{"formula": "WAlO4", "sg": "Cmmm", "case": "+2% biaxial strain in the (001) plane, other dimensions held", "xc": "HSE06", "average DOS within approximately ±0.2 eV of the Fermi level [states/eV per atom]": 0.058, "energy difference ΔE with respect to the unstrained lattice [meV/atom]": 14.84, "mean in-plane stress σ_∥ (positive = tensile) [GPa]": 11.50}
{"formula": "epsilon-Ni3N", "xc": "PBEsol", "average DOS within approximately ±0.2 eV of the Fermi level [states/eV per atom]": 0.597}
{"formula": "ZnHgS2", "sg": "Pmn21", "case": "+1.5% biaxial strain in the (001) plane, other dimensions held", "xc": "PBEsol", "minimum optical phonon frequency ω_min at the Γ point (imaginary modes negative) [1/cm]": 21.66}
{"formula": "MgSr2Zn", "sg": "Fm-3m", "xc": "MACE-MPA-0 (machine-learned potential)", "ΔH_f [eV atom⁻¹]": -0.1}
{"formula": "Pd2InF8", "sg": "C2/m", "xc": "r2SCAN", "ΔH_f [eV atom⁻¹]": -1.9}
{"formula": "ZrNb5", "sg": "Cmmm", "xc": "LDA", "average DOS within approximately ±0.2 eV of the Fermi level [states/eV per atom]": 1.532}
{"formula": "alpha-Li3BN2", "xc": "PET-OMat-S (machine-learned potential)", "remark": "without LO-TO splitting", "top zone-centre optical mode [1/cm]": 1683}
{"formula": "WV2TaC4", "sg": "Pmm2", "xc": "WC", "average DOS within approximately ±0.2 eV of the Fermi level [states/eV per atom]": 0.474}
{"formula": "Sn2Ge3Si3", "sg": "Cm", "xc": "HSE06", "ΔH_f [eV atom⁻¹]": 0.1}
{"formula": "La2NiZn", "sg": "Amm2", "case": "at 6 GPa", "xc": "HSE06", "average DOS within approximately ±0.2 eV of the Fermi level [states/eV per atom]": 0.746, "average band velocity magnitude at E_F [10⁵ m/s]": 2.578}
{"formula": "KNaBaSn", "sg": "F-43m", "xc": "PBEsol", "atomic volume [Å³/atom]": 34}
{"formula": "CaB2HfO6", "sg": "R-3c", "case": "-3.6% biaxial strain in the (0001) plane, other dimensions held", "xc": "r2SCAN+SOC", "energy difference ΔE with respect to the unstrained lattice [meV/atom]": 33.88, "mean in-plane stress σ_∥ (positive = tensile) [GPa]": -14.45}
{"formula": "YMn2Ga2C", "sg": "P4/mmm", "case": "-1% uniaxial strain along [100]", "xc": "HSE06", "calculated E_gap [eV]": 0.0}
{"formula": "InAl3N2As2", "sg": "Cm", "xc": "MACE-MPA-0 (machine-learned potential)", "atomic volume [Å³/atom]": 17}
{"formula": "ScZr3N4", "sg": "Cmmm", "xc": "r2SCAN", "average DOS within approximately ±0.2 eV of the Fermi level [states/eV per atom]": 0.286}
{"formula": "L12 CrPd3", "xc": "PBEsol", "remark": "not the ground state", "magnetization M [μB per atom]": 0.6}